MgCo<sub>3</sub>In<sub>2</sub> (space group P4/mmm); r2SCAN; nearest neighbours (Co–In) 2.68 Å; nearest neighbours (Mg–Co) 2.71 Å
TlInMo<sub>2</sub>O<sub>8</sub> (space group Pnma); r2SCAN; nearest neighbours (Mo–O) 1.72 Å; nearest neighbours (In–O) 2.13 Å; nearest neighbours (Tl–O) 2.63 Å
ScHfPdPt (space group F-43m); r2SCAN; nearest neighbours (Hf–Pd) 2.86 Å; nearest neighbours (Sc–Pd) 2.86 Å; nearest neighbours (Sc–Pt) 2.86 Å
PdGeTe (space group Pca2<sub>1</sub>); r2SCAN; nearest neighbours (Pd–Ge) 2.52 Å; nearest neighbours (Ge–Te) 2.69 Å
C<sub>12</sub>H<sub>14</sub>O<sub>6</sub> (space group P2<sub>1</sub>/c); r2SCAN+rVV10; nearest neighbours (H–O) 1.01 Å; nearest neighbours (C–H) 1.08 Å; nearest neighbours (C–O) 1.24 Å; nearest neighbours (C–C) 1.39 Å
CaMgIn<sub>2</sub> (space group Pnma); r2SCAN; nearest neighbours (Mg–In) 2.95 Å; nearest neighbours (Ca–In) 3.24 Å
Fr<sub>2</sub>Na<sub>2</sub>IrO<sub>4</sub> (space group C2/m); r2SCAN; nearest neighbours (Ir–O) 1.91 Å; nearest neighbours (Na–O) 2.38 Å; nearest neighbours (Fr–O) 2.98 Å
TiCo<sub>4</sub>Ge<sub>6</sub> (space group I-42m); r2SCAN; nearest neighbours (Co–Ge) 2.27 Å; nearest neighbours (Ti–Co) 2.76 Å
Ag<sub>3</sub>Sn<sub>4</sub>Te<sub>8</sub> (space group C2/m); r2SCAN+rVV10; nearest neighbours (Ag–Te) 2.94 Å; nearest neighbours (Sn–Te) 2.96 Å
Ir<sub>5</sub>Ga<sub>2</sub>Si (space group Pbam); r2SCAN; nearest neighbours (Ir–Si) 2.39 Å; nearest neighbours (Ir–Ga) 2.52 Å
NaHfTe<sub>2</sub> (space group P-3m1); r2SCAN+rVV10; nearest neighbours (Hf–Te) 2.91 Å; nearest neighbours (Na–Te) 3.15 Å
MgMnCu<sub>4</sub>Zn<sub>2</sub> (space group P4/mmm); r2SCAN; nearest neighbours (Cu–Zn) 2.55 Å; nearest neighbours (Mn–Cu) 2.55 Å; nearest neighbours (Mg–Cu) 2.61 Å
C<sub>6</sub>H<sub>6</sub>CuIN<sub>2</sub>O (space group P2<sub>1</sub>/c); r2SCAN+rVV10; nearest neighbours (Cu–I) 2.60 Å
C<sub>8</sub>H<sub>20</sub>Br<sub>2</sub>CoN<sub>4</sub>O<sub>4</sub> (space group P2<sub>1</sub>/c); r2SCAN+rVV10; nearest neighbours (H–O) 0.98 Å; nearest neighbours (H–C) 1.08 Å; nearest neighbours (N–C) 1.28 Å; nearest neighbours (N–Co) 2.12 Å; nearest neighbours (H–Br) 2.18 Å
Li<sub>4</sub>Sc<sub>3</sub>NpTe<sub>8</sub> (space group R-3m); r2SCAN+rVV10; nearest neighbours (Li–Te) 2.90 Å; nearest neighbours (Sc–Te) 2.95 Å; nearest neighbours (Np–Te) 3.09 Å
La<sub>2</sub>AgF<sub>8</sub> (space group C2/m); r2SCAN; nearest neighbours (Ag–F) 2.09 Å; nearest neighbours (La–F) 2.35 Å
Ta<sub>4</sub>FeGa (space group P4/mcc); r2SCAN; nearest neighbours (Fe–Fe) 2.50 Å; nearest neighbours (Ga–Ga) 2.50 Å; nearest neighbours (Ta–Fe) 2.60 Å
CuZr<sub>5</sub>S<sub>10</sub> (space group P1); r2SCAN; nearest neighbours (Cu–S) 2.28 Å; nearest neighbours (Zr–S) 2.53 Å
WPd<sub>3</sub> (space group Pmmn); r2SCAN; nearest neighbours (Pd–Pd) 2.70 Å; nearest neighbours (W–Pd) 2.70 Å
BaMn<sub>2</sub>Al<sub>9</sub> (space group P6/mmm); r2SCAN; nearest neighbours (Mn–Al) 2.34 Å; nearest neighbours (Ba–Al) 3.62 Å
Y<sub>4</sub>GeBi<sub>2</sub>Se (space group P2/m); r2SCAN+rVV10; nearest neighbours (Y–Ge) 2.90 Å; nearest neighbours (Y–Se) 2.97 Å; nearest neighbours (Y–Bi) 3.08 Å
Ba<sub>2</sub>LuWO<sub>6</sub> (space group R-3m); r2SCAN+U; nearest neighbours (W–O) 1.98 Å; nearest neighbours (Lu–O) 2.19 Å; nearest neighbours (Ba–O) 2.92 Å
Ca2Pt4Al3Ge (space group P-4m2); r2SCAN; nearest neighbours (Pt–Al) 2.45 Å; nearest neighbours (Pt–Ge) 2.52 Å; nearest neighbours (Ca–Pt) 3.27 Å
LaVON (space group P4/nmm); r2SCAN; nearest neighbours (V–N) 2.00 Å; nearest neighbours (La–O) 2.35 Å
AgMn(PO<sub>4</sub>)<sub>2</sub> (space group P-1); r2SCAN+U; nearest neighbours (P–O) 1.53 Å; nearest neighbours (Mn–O) 1.87 Å; nearest neighbours (Ag–O) 2.05 Å
PaHBr<sub>2</sub> (space group P6<sub>3</sub>/mmc); r2SCAN+rVV10; nearest neighbours (Pa–H) 2.22 Å; nearest neighbours (Pa–Br) 3.02 Å
NiZn<sub>2</sub>Ga (space group P6<sub>3</sub>/mmc); r2SCAN; nearest neighbours (Ni–Ga) 2.35 Å; nearest neighbours (Ni–Zn) 2.50 Å
BaF<sub>3</sub> (space group R-3m); r2SCAN; nearest neighbours (F–F) 2.22 Å; nearest neighbours (Ba–F) 2.67 Å
MgZr3Ti2 (space group P4/mmm); r2SCAN; nearest neighbours (Zr–Ti) 2.99 Å; nearest neighbours (Mg–Mg) 3.05 Å; nearest neighbours (Zr–Zr) 3.05 Å
Ra<sub>2</sub>NpO<sub>2</sub>(PO<sub>4</sub>)<sub>2</sub> (space group C2/m); r2SCAN+U; nearest neighbours (P–O) 1.51 Å; nearest neighbours (Np–O) 1.77 Å; nearest neighbours (Ra–O) 2.73 Å
MgMnPd<sub>14</sub> (space group P4/mmm); r2SCAN; nearest neighbours (Mn–Pd) 2.75 Å; nearest neighbours (Pd–Pd) 2.75 Å; nearest neighbours (Mg–Pd) 2.76 Å
HfNi<sub>5</sub>P (space group P4/mmm); r2SCAN; nearest neighbours (Ni–P) 2.24 Å; nearest neighbours (Hf–Ni) 2.59 Å